{"compound": "antiferrodistortive SrTiO3", "system": "(Al_Ti–F_O) defect complex, charge +1, spin 1/2, on the O site with 4 Sr and 2 Ti at a mean 2.49 Å, about C1 symmetry, nucleus: Ti with 6 O at 1.85 to 2.18 Å, 2.18 Å from the atom with the most spin", "method": "PBEsol on HSE06 geometries", "remark": "some of the distortion may be the host's own", "isotropic ⁴⁷Ti hyperfine coupling a [MHz]": 0.88, "axial ⁴⁷Ti hyperfine coupling b (A∥ = a + 2b) [MHz]": -0.18, "quadrupole coupling eQVzz/h of ⁴⁷Ti [MHz]": 17.4, "net spin on the atom (in its Voronoi cell) [electrons]": -0.008}
{"compound": "rutile TiO2", "space_group": "P4_2/mnm", "system": "(Mg_Ti–V_O) defect complex, charge -1, spin 1/2, about C1 symmetry, nucleus: Ti with 6 O at 1.91 to 2.03 Å, 3.53 Å from the atom with the most spin, mean of 2 alike", "method": "DD-PBE0 on HSE06 geometries", "remark": "hardly checked against measurements for such a metal; much of the isotropic part may be the PAW potential's error; the orbital term is left out, and may be large", "isotropic ⁴⁷Ti hyperfine coupling a [MHz]": -1.81}
{"compound": "4H-SiC", "space_group": "P6_3mc", "system": "(Mg_Si–Ti_Si) defect complex, 4H polytype, charge 0, spin 1, on the quasi-cubic site of Si and the quasi-cubic site of Si, about C1 symmetry, nucleus: Ti with 4 C at 1.91 to 2.03 Å, part of the defect, 4.98 Å from the atom with the most spin", "method": "r²SCAN on HSE06 geometries", "remark": "transition-metal guests' couplings missed their lab check; the ground state is unsure; much of the isotropic part may be the PAW potential's error; the orbital term is left out, and may be large; in a test radical the isotropic part was over 25% off the all-electron value", "isotropic ⁴⁷Ti hyperfine coupling a [MHz]": 0.52}
{"compound": "HfSiO4", "space_group": "I4_1/amd", "system": "(P_Si–Ti_Hf) defect complex, charge -1, spin 1, about Cs symmetry, nucleus: Ti with 7 O at 2.13 to 2.46 Å, part of the defect and with the most spin", "method": "DD-PBE0 on HSE06 geometries", "remark": "transition-metal guests' couplings missed their lab check; much of the isotropic part may be the PAW potential's error; the orbital term is left out, and may be large", "isotropic ⁴⁷Ti hyperfine coupling a [MHz]": 45.1}
{"compound": "MgO", "space_group": "Fm-3m", "system": "Li on Mg's site next to Ti on Mg's site, charge 0, spin 1/2, about Cs symmetry, nucleus: Ti with 6 O at 1.97 to 2.13 Å, part of the defect and with the most spin", "method": "DD-PBE0 on HSE06 geometries", "remark": "transition-metal guests' couplings missed their lab check; much of the isotropic part may be the PAW potential's error; the orbital term is left out, and may be large", "isotropic ⁴⁷Ti hyperfine coupling a [MHz]": 45.2}
{"compound": "monoclinic ZrO2", "space_group": "P21/c", "system": "Ti on Zr's site, charge -1, spin 1/2, about C1 symmetry, nucleus: Ti with 7 O at 2.03 to 2.34 Å, part of the defect and with the most spin", "method": "r²SCAN on HSE06 geometries", "remark": "transition-metal guests' couplings missed their lab check; much of the isotropic part may be the PAW potential's error; the orbital term is left out, and may be large; in a test radical the isotropic part was over 25% off the all-electron value", "isotropic ⁴⁷Ti hyperfine coupling a [MHz]": 22.8}
{"compound": "HfZrO4", "space_group": "Pc", "system": "(F_O–Ti_Hf) defect complex, polar orthorhombic phase, Hf and Zr in alternate (001) planes, charge +2, spin 1/2, on the O site with 1 Hf and 2 Zr at a mean 2.11 Å, about C1 symmetry, nucleus: Ti with 6 O at 1.88 to 2.11 Å and 1 F at 2.44 Å, part of the defect, 2.1 Å from the atom with the most spin", "method": "r²SCAN on HSE06 geometries", "remark": "transition-metal guests' couplings missed their lab check; much of the isotropic part may be the PAW potential's error; the orbital term is left out, and may be large; in a test radical the isotropic part was over 25% off the all-electron value", "isotropic ⁴⁷Ti hyperfine coupling a [MHz]": 6.55}
{"compound": "monoclinic HfO2", "system": "(Ti_Hf–N_i) defect complex, charge +2, spin 1/2, about C1 symmetry, nucleus: Ti with 7 O at 1.88 to 2.22 Å and 1 N at 2.59 Å, part of the defect, 2.59 Å from the atom with the most spin", "method": "r²SCAN on HSE06 geometries", "remark": "transition-metal guests' couplings missed their lab check; in a test radical the isotropic part was over 25% off the all-electron value", "isotropic ⁴⁷Ti hyperfine coupling a [MHz]": -3.08, "axial ⁴⁷Ti hyperfine coupling b (A∥ = a + 2b) [MHz]": -0.36}
{"compound": "β-Ga2O3", "space_group": "C2/m", "system": "(Be_Ga–Ti_Ga) defect complex, charge +1, spin 1/2, on the Ga site with 4 O at a mean 1.84 Å and the Ga site with 6 O at a mean 2.00 Å, about Cs symmetry, nucleus: Ti with 6 O at 1.87 to 2.10 Å, part of the defect, 3.51 Å from the atom with the most spin", "method": "DD-PBE0 on HSE06 geometries", "remark": "transition-metal guests' couplings missed their lab check", "isotropic ⁴⁷Ti hyperfine coupling a [MHz]": 0.05, "axial ⁴⁷Ti hyperfine coupling b (A∥ = a + 2b) [MHz]": -0.10}
{"compound": "AlN", "system": "(S_N–Ti_Al) defect complex, charge 0, spin 1, about C3v symmetry, nucleus: Ti with 4 N at 2.04 to 2.42 Å and 1 S at 2.35 Å, part of the defect and with the most spin", "method": "DD-PBE0 on HSE06 geometries", "remark": "transition-metal guests' couplings missed their lab check; much of the isotropic part may be the PAW potential's error; the orbital term is left out, and may be large", "isotropic ⁴⁷Ti hyperfine coupling a [MHz]": 29.6}